Computed values

Crystal	Symmetry	System	Theory	Remark	M_tot per cell [μB]	Highest spin moment of any atom [μB]
ZnCo₂S₄	I4₁/amd	point defect Al_Zn, 1-in-4 replacement	PBEsol	doubtful	0.212	0.026
alpha-Si3N4	P31c	C substituting for N (site 3 of 4), 1 in 16	PBEsol	-	1	0.750
Y2TaNbO8	C2	neutral Y vacancy (site 2 of 2), 24-atom cell	r2SCAN	-	3	0.576
rock-salt CsCl	Fm-3m	neutral Cl interstitial, 32-atom cell	PBEsol	-	1	0.191
Ge₃Si₃N₈	Pm	point defect Al_Ge (site 2 of 3), 1-in-6 replacement	WC	doubtful: the moment doesn't fit the electron count, so bands are partly filled on this k-mesh	0.743	0.082
InGaAl₂Se₆	P1	point defect Ti_Al (site 1 of 2), 25% Ti substitution	PBE0	-	1	0.888
Si2GeN4	P1	neutral Si vacancy (site 8 of 8), 28-atom cell	r2SCAN	-	4	0.650
GeSi₃	P3m1	point defect P_Si (site 5 of 9), 1-in-27 replacement	PBE	doubtful	0.108	0.007
In3Ga2AlN6	Cm	Hg substituting for Ga (site 1 of 2), 1 in 6	PBEsol	doubtful	0.170	0.033
KVH₃	Pm-3m	point defect Cr_V, 1-in-8 replacement	mBJ	-	1	3.667
WO3	Cmcm	neutral W vacancy, 32-atom cell	RPBE	doubtful: the moment doesn't fit the electron count, so bands are partly filled on this k-mesh	0.668	0.086
germanium nitride	I-43d	point defect C_N, 12.5% C substitution	LDA	doubtful	0.000	0.000
2H-silicon carbide	P6₃mc	point defect Ga_Si, 1-in-18 replacement	mBJ	doubtful: the moment doesn't fit the electron count, so bands are partly filled on this k-mesh	0.826	0.090
YBi₂O₄Br	P4/mmm	point defect Se_Br, 1-in-4 replacement	PBE	doubtful: the moment doesn't fit the electron count, so bands are partly filled on this k-mesh	0.532	0.128
ScInO₃	R-3	point defect V_In×, supercell of 40 atoms	LDA	-	3	0.550
InGa₂Al₂N₅	Cm	point defect V_N× (next to 3 Ga and 1 In), supercell of 30 atoms	PBEsol	doubtful: it relaxed to a cell whose proportions differ from the given one's by over 8%	0.938	0.093
Al₂PAs	P3m1	point defect Ge_Al (site 3 of 6), 1-in-24 replacement	LDA	doubtful: the moment doesn't fit the electron count, so bands are partly filled on this k-mesh	0.555	0.097
lead bromide	-	point defect Sb_Pb in a sheet, 25% Sb substitution	LDA	-	1	0.393
columbite titanium dioxide	-	point defect Ga_Ti, 25% Ga substitution	PBE	-	1	0.350
nickel orthosilicate	Fd-3m	point defect Al_Ni, 1-in-8 replacement	PBE	-	13	1.563
potassium hexafluorotitanate	P-3m1	point defect V_K×, supercell of 27 atoms	PBEsol	-	1	0.091
CrReO4	P-43m	In substituting for Cr, 1 in 8	PBEsol	-	32.98	3.126
Sr₂HfTiO₆	I4/m	point defect N_O (6-fold site), 16.7% N substitution	LDA	-	1	0.252
BaSnZr₂O₆	Pmm2	point defect Bi_Sn, 1-in-4 replacement	r2SCAN+rVV10	-	1	0.171
w-boron nitride	P6₃mc	point defect Si_B, 1-in-24 replacement	PBE	doubtful	0.156	0.016
La2Ti2O7	Cmc21	V substituting for Ti (site 2 of 2), 1 in 8	AM05	-	1	0.828
InAl₂N₃	P3m1	point defect C_N (site 4 of 6), 1-in-18 replacement	PBEsol	doubtful: the moment doesn't fit the electron count, so bands are partly filled on this k-mesh	0.751	0.190
W₄SeTe₇	Pm	point defect Fe_W (site 1 of 4), 1-in-8 replacement	optB88-vdW	-	2	2.018
hafnium(IV) nitride	I4₁/amd	point defect In_Hf (4-fold site), 1-in-12 replacement	PBE	doubtful: the moment doesn't fit the electron count, so bands are partly filled on this k-mesh	0.667	0.045
CuGaW₂O₈	P2	point defect N_O (site 3 of 4), 12.5% N substitution	r2SCAN+D3(BJ)	-	1	0.649
Ba₃AlAs₃	Cmce	point defect V_As× (next to 2 Al), supercell of 28 atoms	r2SCAN	doubtful: the moment doesn't fit the electron count, so bands are partly filled on this k-mesh	0.667	0.030
MgZnO₂	P3m1	point defect V_Mg× (site 3 of 3), supercell of 36 atoms	optB88-vdW	-	1.998	0.381